Simulation summary

| formula | case | theory | remark | result |
|---|---|---|---|---|
| gallium arsenide | sulfur incorporated on the arsenic sublattice complexed with a vacant gallium site (SAs–VGa), trigonal C_3v center, charge q = 0 | r2SCAN | the ground state's spin is unsure; another spin is lower in r2SCAN | S–Ga separation averaged over 3 neighbours of the defect's sulfur atom (64-site supercell, single-k-point sampling) 2.378 Å; total magnetic moment (spin contribution) 2 μB |
| gallium nitride | manganese incorporated on the gallium sublattice complexed with sulfur incorporated on the nitrogen sublattice (MnGa–SN), defect charge +1, Cs point symmetry | PBEsol at r²SCAN's lattice | - | average S–Ga bond length over 3 bonds to the defect S 2.249 Å |